First-principles data

* loss of one H atom from adsorbed SiHBr to the surface, forming SiBr* and H*, on Si-terminated Mo<sub>3</sub>Si(110): r²SCAN+rVV10//rev-vdW-DF2 (remark: not checked against measurements) ΔE of reaction with adsorbates at infinite separation 0.18 eV
* O vacancy in the vicinity of the a-In<sub>3</sub>GaZn<sub>2</sub>O<sub>8</sub>/a-Al<sub>2</sub>O<sub>3</sub> interface, 1.7 Å into the amorphous In3GaZn2O8 from interface 2, total charge +2, reaction: H in the O vacancy + H on a nearby anion → the vacancy + H2: r²SCAN (remark: one path at one site in one model; may include a change elsewhere in the stack; the products have a lower arrangement; not checked against measurements) reverse reaction barrier 0.06 eV, ΔE<sub>rxn</sub> 1.27 eV
* hexagonal indium mononitride, H interstitial (H<sub>i</sub>), +1 charge state, 1 × 10²⁰ defects per cm³, excluding phonon scattering by free carriers: PBEsol (partly with r²SCAN force constants) + T-matrix and Boltzmann transport (remark: the same calculation in r2SCAN missed its lab check on dopants that give free carriers; the defect's scattering is probably a little low; from a small supercell, whose images affect the defect strongly; the host's gap nearly or wholly closes in this functional; rough, as an atom is too loosely held to be harmonic) 300 K lattice thermal conductivity k<sub>⊥c</sub> 57.3 W m-1 K-1, lattice thermal conductivity along the c axis at 300 K 65.3 W m-1 K-1
* amorphous mixed oxide of indium, gallium and zinc in the atomic proportions 1:3:6, Zn atom (bonded to 4 O; 2.69 Å from the defect) at interstitial H (charge +1; as a hydroxyl; nearest metals Zn at 2.4 Å, Zn at 2.5 Å, Zn at 2.7 Å, Ga at 2.9 Å and In at 2.9 Å): r²SCAN (remark: such values missed their lab check; a learned potential made the glass; the sign means little, as η is near 1) nuclear quadrupole coupling constant C_Q of ⁶⁷Zn 12.7 MHz, EFG tensor asymmetry 0.92
* attack of HF(aq) that breaks the Si–N bond of Si(NH<sub>2</sub>)<sub>2</sub>F-NHSiH<sub>3</sub> (a cluster representing silicon nitride), 2 additional explicit H₂O, etchant at 1 mol L⁻¹, associative reaction path: ωB97M-V/C-PCM//B3LYP-D4 (remark: this method missed its lab check) ΔG of the reactant complex vs. separated reactants (25 °C) 33.4 kJ mol⁻¹, Gibbs free energy of the first intermediate (adduct) relative to the separated reactants at 25 °C -46.4 kJ mol⁻¹, Gibbs free energy change from the free reactants to the second transition state (formation of the Si–O bond and 2 hydrogen transfers) at 25 °C 13.1 kJ mol⁻¹, ΔG(separated reactants → adduct Int2) at 25 °C -78.2 kJ mol⁻¹, relative Gibbs energy of intermediate 3 (adduct, 25 °C, separated reactants = 0) -17.9 kJ mol⁻¹, ΔG‡ of TS4 (H transfer) measured from the separated reactants at 25 °C -19.8 kJ mol⁻¹
* rocksalt MgO/CaO (111) superlattice, cation planes per layer: 1/1, stress: 0, space group: R-3m, axes: pseudocubic, a ≤ b ≤ c: DFT-LDA (remark: the same calculation in PBEsol on the r2SCAN+rVV10 structure missed its lab check) aa component of the electronic dielectric tensor 3.63, b-axis optical permittivity 3.63, optical permittivity ε<sub>∞</sub> along c 3.63
* Σ59 (553)[1-10] symmetric tilt grain boundary in fcc Al: r²SCAN + Landauer transport (remark: this method missed its lab check) specific resistance (resistance × area) 0.370 fΩ m², average electron reflection coefficient 33.9 %, areal Landauer conductance 0.9142 ×10¹⁵ S/m²
* polar orthorhombic (Pca21) Hf<sub>0.5</sub>Zr<sub>0.5</sub>O<sub>2</sub> with Lu on 12.5% of the cation sites and compensating vacancies on 3.12% of the O sites, fully relaxed, one Hf<sub>14</sub>Zr<sub>14</sub>Lu<sub>4</sub>O<sub>62</sub> special quasirandom structure (SQS), single-domain, x_1 along the long axis and x_3 along P, with P referenced to fluorite: DFT-LDA (remark: not checked against measurements; functionals disagree widely) piezoelectric coefficient e<sub>33</sub> -0.71 C m⁻²
* HfZrO4 in Pc, F on O's site, polar orthorhombic phase, Hf and Zr in alternate (001) planes, charge 0, spin 1/2, on the O site with 1 Hf and 2 Zr at a mean 2.11 Å, about C1 symmetry, nucleus: Zr with 7 O at 2.07 to 2.22 Å, 3.33 Å from the atom with the most spin: r²SCAN on HSE06 geometries spin-up minus spin-down electron count in the atom's Voronoi cell 0.107 electrons
* the gas-phase reaction SiMe3(NEtMe) → SiHMe3 + MeN=CHMe: transition-state theory on r²SCAN-D4//PBE0-D3(BJ) (remark: not checked against measurements) log10 k∞ (s⁻¹) at 200 °C -20.7, log10 k∞ (s⁻¹) at 300 °C -14.7, log10 k∞ (s⁻¹) at 400 °C -10.6
* the aqueous equilibrium [CoF3(H2O)2]⁻ + F⁻ ⇌ [CoF4]²⁻ + 2 H2O: r²SCAN-D4/SMD//B3LYP-D4 with no outer waters (remark: the same calculation in ωB97M-V/SMD missed its lab check; the method's mean absolute error on like measurements is 8.8 log units) log10 of the complex formation constant at 25 °C 10.5
* amorphous In-Zn-O with In:Zn = 2:1, O atom (bonded to 2 In and 1 Zn; 3.58 Å from the defect) at an O vacancy holding one H (charge +1; as H on metal; the missing O was bonded to 3 In; nearest metals In at 1.8 Å, In at 2.1 Å, In at 3.5 Å, In at 3.6 Å and In at 3.6 Å): LAK on r²SCAN geometries (remark: such values missed their lab check; a learned potential made the glass; includes a lasting rearrangement of the glass) nuclear quadrupole coupling constant C_Q of ¹⁷O 4.83 MHz
* amorphous SiCN:H dielectric whose H atomic fraction is 39% (represented by Si<sub>36</sub>N<sub>22</sub>C<sub>28</sub>H<sub>54</sub>), reaction Si-C + HF → Si-F + H-C of one molecule with one Si-C bond, at one 1.92 Å Si–C linkage selected for a low-energy saddle point, target Si bonded to 2 N and 2 C, leaving C to 1 H and 3 Si, with Si–C–X angles of 93°, 102° and 146°: r²SCAN on r²SCAN+rVV10 geometries (remark: not checked against measurements; the glass is a bond-switching model) encounter complex energy relative to the infinitely separated molecule and glass -0.26 eV
* the gas-phase reaction MoOCl4 + HF → MoOFCl3 + HCl: transition-state theory on ωB97M(2)//PBE0-D3(BJ) (remark: not checked against measurements; the barrier from the reactants' complex may be much higher) decadic logarithm of the rate per molecule (s⁻¹) at T = 200 °C with 100 Pa of the co-reactant 0.1, decadic logarithm of the rate per molecule (s⁻¹) at T = 300 °C with 100 Pa of the co-reactant 0.6, decadic logarithm of the rate per molecule (s⁻¹) at T = 400 °C with 100 Pa of the co-reactant 1.0
* diplatinum silicide in I4/mmm, r2SCAN-optimized geometry: GGA-PBEsol average Fermi velocity 11.5 ×10⁵ m/s
* Si-alloyed polar Pca2₁ ZrO<sub>2</sub> with Si on 6.25% of cation sites, (111) film, -2% epitaxial strain, one Zr<sub>30</sub>Si<sub>2</sub>O<sub>64</sub> SQS supercell: r²SCAN (remark: not checked against measurements; the polar phase is strongly distorted) a 5.288 Å, b-axis lattice parameter 5.028 Å, c-axis lattice parameter 5.054 Å
* the aqueous cleavage of the Ge-Si bond of Ge(SiH3)F2-SiH3 (a cluster model of SiGe) by HF, 3 further explicit waters, etchant at 1 mol/L, direct path with no adduct: ωB97M-V/SMD//B3LYP-D4 (remark: this method missed its lab check) ΔG of the reactant complex vs. separated reactants (25 °C) 16.8 kJ mol⁻¹, transition-state free energy at 25 °C for germanium–fluorine bond formation, germanium–silicon bond cleavage and 3 hydrogen transfers, referenced to infinitely separated reactants 161.0 kJ mol⁻¹, G(product complex) − G(separated reactants) at 25 °C -12.9 kJ mol⁻¹
* shorted capacitor of monoclinic (P21/c) Hf0.5Zr0.5O2 (001) between Ti-ended TiN(111) electrodes, 8 cation planes thick, ordered alloy, clamped to the polar phase's lattice, twofold axis a along the polar phase's long axis, rock-salt TiN strained to fit the film, abrupt single-domain model: PBEsol with a finer k-mesh on r²SCAN+rVV10 geometries (remark: the same calculation in HSE06 missed its lab check) mean electron SBH of the two contacts 0.39 eV, hole injection barrier averaged over the top and bottom electrodes 3.42 eV
* gaseous Si(NMe2)2: PBE0-D3(BJ) distance from the central Si to the ligand N atom 1.730 Å, IAO charge on the central Si 0.58 e, q(Si) of the central atom from Bader analysis 1.51 e
* gas-phase dissociative ionization e⁻ + AlMe(OAc) → AlMe⁺ + OAc + 2 e⁻: B2GP-PLYP-D3(BJ)//ωB97X-D3(BJ) (remark: not checked against measurements) thermochemical threshold E<sub>th</sub>(0 K) 11.87 eV
* amorphous Al2O3, reaction Al-O + HF → Al-F + H-O of one molecule with one Al-O bond, at one 1.74 Å bond picked as typical, with the attacked Al bonded to 4 O, and the leaving O to 3 Al at angles of 114° and 116° to the bond: PBE0-D3(BJ) on r²SCAN+rVV10 geometries (remark: the same calculation in r2SCAN+rVV10 missed its lab check on reaction energies; a learned potential made the glass; other bonds change too; the search is unsure in glasses with a metal; the molecule splits at another bond first; the attacked bond doesn't fully break) energy of the product minus that of the free molecule plus the empty glass 0.46 eV
* thermal ALD of TiSi2 on Si-terminated C49-TiSi2(021) (axes a < c < b) from TiCl4, then SiHCl3, then H2, doses: 10 Pa for 2 s then 100 Pa for 10 s then 100 Pa for 10 s, with 5 s purges: a mean-field microkinetic model on optB88-vdW//rev-vdW-DF2 (worse than guessing on published processes) (remark: this model missed its lab check; saturation is unsure, as dense layers rebuild the surface; no growth of TiSi2, with solid TiCl3 favoured; that may be false, as this functional puts deposition too far uphill) net Si loading per cycle at T = 200 °C -0.089 atoms/nm², net Ti loading per cycle at T = 200 °C -0.045 atoms/nm²
* interstitial O at the θ-CuAl<sub>2</sub> (112)[1-10] symmetric tilt grain boundary, areal solute density 1.21 atoms/nm²: LAK + Landauer transport (remark: the same calculation in r2SCAN missed its lab check on pure metals' clean boundaries; may include another fault beside the boundary; a lower structure may exist; may not be converged) solute contribution to the specific grain boundary resistance 0.138 fΩ m², specific resistance (resistance × area) 0.750 fΩ m², average electron reflection coefficient 42.2 %, areal Landauer conductance 0.5630 ×10¹⁵ S/m²
* HfO2 in Pca21, interstitial O, charge -1, spin 1/2, about C1 symmetry, nucleus: O with 3 Hf at 2.05 to 2.14 Å, 2.48 Å from the atom with the most spin: HSE (remark: this charge is never the stable one; the electron may be partly the host's own) ¹⁷O principal hyperfine coupling constant (smallest in magnitude) -0.95 MHz, ¹⁷O HFC principal value A<sub>ii</sub> (second largest in magnitude) -1.07 MHz, largest-magnitude principal value of the ¹⁷O hyperfine tensor -16.5 MHz, core correction A<sub>1c</sub> to the ¹⁷O Fermi-contact hyperfine coupling 4.14 MHz
* aqueous-phase conversion of [Si(C<sub>2</sub>H<sub>4</sub>NO<sub>2</sub>)(OH)<sub>4</sub>]⁻ to [Si(C<sub>2</sub>H<sub>4</sub>NO<sub>2</sub>)(OH)<sub>5</sub>]²⁻ that consumes H<sub>2</sub>O and liberates H⁺, ligand, in any protonation state: glycinate: LC-ωPBE-D3(BJ)/SMD//B3LYP-D4 with no outer waters and a literature proton hydration energy (remark: the same calculation in ωB97M-V/SMD missed its lab check; the method's mean absolute error on like measurements is 4.1 log units) pK_a at 25 °C 25.5
* reaction As(NH<sub>2</sub>)(g) + e⁻ → As⁺(g) + NH<sub>2</sub>⁻(g) + e⁻: B2GP-PLYP-D3(BJ)//ωB97X-D3(BJ) (remark: not checked against measurements; a ground state's spin is unsure; an atom's spin-orbit lowering may be too small) thermochemical threshold E<sub>th</sub>(0 K) 11.61 eV
* N adatom on Mo(110) precovered with 16.9 Si atoms per nm², 1.12 nm² surface supercell: optB88-vdW//rev-vdW-DF2 (remark: the same calculation in rev-vdW-DF2 missed its lab check on clean surfaces) formation energy with NH<sub>3</sub>(g) and H<sub>2</sub>(g) as reference states -0.15 eV, coverage-induced change in adsorption energy from the clean surface (positive if weaker) 0.86 eV
* zircon-type hafnium(IV) silicate, Hf-site Mo (Mo<sub>Hf</sub>): HSE emission FWHM at 300 K for electron capture in charge state +1 0.81 eV
* AlPt in P2<sub>1</sub>3, off-stoichiometric, +0.2 at.% Pt: PBEsol + dilute-defect thermodynamics (remark: the same calculation in r2SCAN missed its lab check on diffusion in compounds) effective diffusion activation energy at 300 °C, Al-site vacancy mechanism, E<sub>f</sub> + E<sub>m</sub> 2.14 eV, effective diffusion activation energy at 300 °C, Pt-site vacancy mechanism, E<sub>f</sub> + E<sub>m</sub> 4.72 eV, total effective activation energy Q for diffusion by the Al antisite/vacancy defect pair at 300 °C, sum of formation and migration terms 8.57 eV, total effective activation energy Q for diffusion by the Pt antisite/vacancy defect pair at 300 °C, sum of formation and migration terms 2.00 eV, effective activation energy for diffusion via the Al interstitial at 300 °C (formation + migration) 5.92 eV, effective activation energy for diffusion via the Pt interstitial at 300 °C (formation + migration) 4.27 eV
* neutral Sc atom interacting with a neutral In atom in vacuum, ΔE = E<sub>pair</sub> − ΣE_atom, lowest electronic state identified: scalar-relativistic PBE0 (remark: not checked against measurements) V(r = 1.3 Å) 47.40 eV, V(r = 1.4 Å) 32.51 eV, V(r = 1.5 Å) 22.40 eV, V(r = 1.6 Å) 15.39 eV, V(r = 1.8 Å) 7.068 eV, V(r = 2 Å) 3.000 eV
* iodine transfer from adsorbed SiBrI<sub>2</sub> to the Si-terminated (10-11) surface of hexagonal MoSi<sub>2</sub> to form adsorbed SiBrI: harmonic transition-state theory on optB88-vdW//rev-vdW-DF2 (remark: the same calculation in rev-vdW-DF2 missed its lab check on barriers; the surface itself rearranges) log10 k<sub>f</sub>(200 °C) in s⁻¹ 11.8, log10 k<sub>f</sub>(300 °C) in s⁻¹ 12.0, log10 k<sub>f</sub>(400 °C) in s⁻¹ 12.1, log10 of the reverse rate coefficient in s⁻¹ per surface site at 300 °C, for unit coverages of the reacting species 4.2
* nitrogen substituting for oxygen in amorphous gallium zinc oxide with Ga:Zn = 1:5, charge +1, as N bonded to an O, with O bonded to Ga at 1.95 Å, Zn at 2.03 Å, Zn at 2.34 Å, and N bonded to Ga at 1.93 Å, Ga at 1.94 Å, Zn at 2.05 Å: r²SCAN (remark: a learned potential made the glass; the holes would rather be in the valence band) oxygen–nitrogen bond length 1.514 Å, highest harmonic LVM wavenumber of the defect in a rigid host 824 cm⁻¹, Bader charge q<sub>Bader</sub> of that O -0.90 e, Bader charge q<sub>Bader</sub> of that N -0.95 e